## H interstitial near the Al₂O₃–Si(001) interface, 7.9 Å into the Si from interface 2, the lower (001) face of Si against Al2O3, bonded to 2 Si at charge +1, bonded to 1 Si at charge -1
hybrid DFT (HSE06) results
remark: one site in one model; this method missed its lab check
transition level above valence band of Si (+1/-1): 0.77 eV
transition level below conduction band of Si (+1/-1): 0.36 eV
transition level above valence band of amorphous Al2O3 (+1/-1): 4.17 eV
transition level below conduction band of amorphous Al2O3 (+1/-1): 1.27 eV

## intermediate in the aqueous cleavage of the Ge-H bond of Ge(OH)3-H by water, 3 further explicit waters, in pure water, associative path; at this point: adduct
ωB97M-V/SMD//B3LYP-D4 results
Ge-H Wiberg bond order (bond to the leaving group): 0.86
intrinsic atomic orbital charge on the central Ge: 1.45 e
intrinsic atomic orbital charge on the leaving H: -0.14 e

## dissociative ionization of gaseous HfCl₄(CO) to HfCl₄⁺ + CO + 2e⁻ by electron impact
ωB97M-V//ωB97X-D3(BJ) results
remark: not checked against measurements
thermochemical threshold energy at 0 K: 11.64 eV

## MgCl₂ surface with (10-14) orientation, reaction Mg* + 2 Cl* + CF3COOH(g) → Mg vacancy + MgCl(CF3COO)(g) + HCl(g) at a top Mg atom (originally bonded to 5 Cl), 1.56 nm² cell
r2SCAN+rVV10 results
remark: this method missed its lab check on which materials etch
overall reaction energy per atom removed: 3.15 eV

## W (110), bare, reaction MoF6 → MoF5* + F* at a full inhibitor layer of trimethoxy(propyl)silane (bound by Si(nPr)(OMe)3 → SiC5H13O2* + CH2O* + ½ H2; 2.0 per nm²), 1.48 nm² cell, gas at 10 Pa
transition-state theory on rev-vdW-DF2//r2SCAN+rVV10 results
remark: not checked against measurements; from a constrained structure, not a true saddle; the adsorbed precursor is ionized, so this holds only at about one per cell; the inhibitors move aside, over an unknown barrier; with estimated vibrations
log10 of the rate constant of the reaction from the adsorbed state in s⁻¹ (400 °C): 12.5

## amorphous In-Ga-Zn oxide (In:Ga:Zn = 3:1:2), In atom (bonded to 5 O at 2.04 to 2.26 Å), defect-free, quenched sample 6
DFT (r2SCAN) results
remark: such values missed their lab check, which had only other elements; a learned potential made the glass
quadrupole coupling C_Q of ¹¹⁵In: 163 MHz
field-gradient asymmetry η: 0.69

## Rh(CH₂CHCH₂)(CO)₂ + HI → RhI(CO)₂ + CH₃CHCH₂ protolysis transition state in the gas phase, singlet path, step 2 of 2
ωB97X-D3(BJ) results
magnitude of the imaginary frequency: 717 cm-1
Rh-H distance (additional bond between the two reactants): 1.60 Å
Rh-H Mayer bond order (additional bond between the two reactants): 0.60
total Hirshfeld charge on the first reactant's atoms: 0.36 e

## amorphous Al₂O₃ film surface with an areal OH density of 7.2/nm², inhibitor layer of 1,2-ethanedithiol (bound by ethanedithiol + OH* → C2H5S2* + H2O), 1.11 nm² cell
ωB97M-V//r2SCAN+rVV10 results
remark: r2SCAN+rVV10 missed its lab check on layers' densities and losses; one patch of a glass that a learned potential made; the full layer is unfavourable at 200 °C and 100 Pa; the slab has a lower form
reaction energy per added molecule (from 1.8 to 2.7 per nm²): 0.19 eV
reaction energy per added molecule (from 2.7 to 3.6 per nm²): 0.56 eV

## orthorhombic HfO₂ (Pbcn, nonpolar) with cation substitution levels of 6.25% Y and 3.12% Ti and a compensating O-site vacancy fraction of 1.56%, stress-free, one quasi-random Hf29Y2TiO63 cell
r2SCAN+rVV10 results
remark: not checked against measurements
energy relative to the polar Pca21 phase: 83.4 meV per formula unit

## HfO₄Zr [Pc, monoclinic], Hf-site Co, net spin 5 μB at charge 0 and 4 μB at charge -1
hybrid DFT (HSE06) results
remark: the same atoms are lower as another defect
mass-weighted displacement ΔQ between the charge states (0/-1): 2.93 amu^½ Å
largest displacement of an atom between the charge states (0/-1): 0.23 Å

## Ta(NH₃)F adsorbed on the N termination of epsilon-TaN(10-11)
r2SCAN+rVV10//rev-vdW-DF2 results
remark: the same calculation in rev-vdW-DF2 missed its lab check
formation energy (against Ta(s), HF(g), NH3(g) and H2(g)): -2.94 eV

## gas-phase dissociative ionization e⁻ + GaMe2(OtBu) → GaMe(OtBu)⁺ + CH3 + 2 e⁻
r2SCAN-D4//ωB97X-D3(BJ) results
remark: not checked against measurements
thermochemical threshold energy at 0 K: 9.21 eV

## second intermediate in the aqueous cleavage of the Si-Cl bond of SiCl3-Cl by water, 3 further explicit waters, in pure water, associative path; at this point: adduct
ωB97M-V/SMD//B3LYP-D4 results
Si-Cl Wiberg bond order (bond to the leaving group): 0.43
intrinsic atomic orbital charge on the central Si: 1.31 e
intrinsic atomic orbital charge on the leaving Cl: -0.58 e
Si-O Wiberg bond order (new bond): 0.72

## diamond-cubic Ge [Fd-3m, cubic], Ag at an interstitial site
r2SCAN with HSE06 band edges results
remark: a lower state may be missing; this method missed its lab check
highest stable charge: 1 e
lowest stable charge: 0.00 e

## a free-standing (110) film of 5 cation layers cut from cubic (fluorite, Fm-3m) CeO2, bare
r2SCAN+rVV10 results
remark: not checked against measurements; the k-mesh can miss a band edge
electron affinity (from the bulk band edge, mean of both faces): 3.29 eV

## wurtzite GaN [P6₃mc, hexagonal], Co at an interstitial site
DD-RSH-CAM results
distance from the Co atom to its nearest neighbour, N (charge +2): 2.03 Å
distance from the Co atom to its nearest neighbour, N (charge +1): 2.13 Å

## the reaction CH3N(CH2)NH2* → CH3N(CH)NH2* + H* on Ru(0001)
rev-vdW-DF2 results
C-H distance in the transition state (breaking bond): 1.60 Å
magnitude of the transition state's imaginary frequency (rigid slab): 886 cm-1
net Bader charge on the adsorbate in the transition state: -0.27 e
zero-point correction to the forward barrier: -0.15 eV

## GaInO₄Zn [R3m, rhombohedral], In-site Ta, ordered model, charge +2, no free-carrier scattering, 1e20 defects/cm³, averaged over directions
r2SCAN + T-matrix and Boltzmann transport results
remark: this method missed its lab check on dopants that give free carriers; the defect's scattering is probably a little low; the real, disordered material conducts heat much less well
lattice thermal conductivity at 300 K (with only the defect's force-constant change): 21.2 W/(m K)

## monoclinic HfO₂ [P2₁/c, monoclinic], pair made of Hf-site Zr and O-site C, charge +4, at a 3-fold site of O, C1 symmetry
RPBE at r2SCAN's lattice results
mean distance from C to 2 O neighbours (for the defect's C): 1.323 Å

## amorphous oxide of In and Zn in the atomic ratio 1:2, In atom (neighbours O at 2.04, 2.08, 2.19, 2.19 and 2.24 Å; nearest metal Zn at 3.03 Å; 2.77 Å from the defect) at interstitial H (charge +1; as a hydroxyl; nearest metals Zn at 2.5 Å, In at 2.5 Å, In at 2.7 Å, In at 2.7 Å and In at 2.8 Å)
r2SCAN ΔSCF results
remark: not checked against measurements; a learned potential made the glass; without the cell's charged background, about 0.2 eV higher per unit of positive charge
core-level In 3d binding-energy shift (relative to its element's mean in the defect-free film): -0.02 eV

## gaseous tBuNH2, name: tert-butylamine
ωB97X-D3(BJ) results
zero-point energy: 4.062 eV

## F-terminated rutile SnO₂(110) (terminal fluorine 4.7 nm⁻², bridging fluorine 4.7 nm⁻²) with HF then adsorbed at a coverage of 1.6 nm⁻², removal of one surface atom as SnF4(g), 1.29 nm² cell
RPBE//r2SCAN+rVV10 results
remark: not checked against measurements; an upper bound; sensitive to the slab's thickness
removal energy (at the easiest site found, with any ligands taken from the surface): 1.49 eV

## amorphous 2:1:1 indium-gallium-zinc oxide, Ga atom (neighbours O at 1.84, 1.86, 1.87 and 1.89 Å; nearest metal In at 3.06 Å; 2.47 Å from the defect) at interstitial H (charge 0; as H on metal; nearest metals In at 1.9 Å, Ga at 2.5 Å, In at 3.0 Å, Zn at 3.2 Å and In at 3.3 Å)
LAK on r2SCAN geometries results
remark: a learned potential made the glass; the structure isn't a minimum in HSE06; the isotropic part lacks core polarization; this form is never the stable one in HSE06
isotropic ⁶⁹Ga hyperfine coupling: -29.4 MHz
principal ⁶⁹Ga hyperfine value (smallest in size): -28.6 MHz
principal ⁶⁹Ga hyperfine value (middle in size): -29.2 MHz
principal ⁶⁹Ga hyperfine value (largest in size): -30.3 MHz

## diamond cubic Si [Fd-3m], Er on Si's site, charge -1, Er relaxed off the site, no free-carrier scattering, 1e20 defects/cm³, 300 K, relaxation-time approximation
HSE06 (partly with r2SCAN force constants) + T-matrix and Boltzmann transport results
remark: the same calculation in r2SCAN missed its lab check on dopants that give free carriers; from a small supercell, whose images affect the defect strongly; rough, as an atom is too loosely held to be harmonic
phonon frequency (below which 50% of the heat is carried): 4.0 THz
phonon mean free path (below which 50% of the heat is carried): 46 nm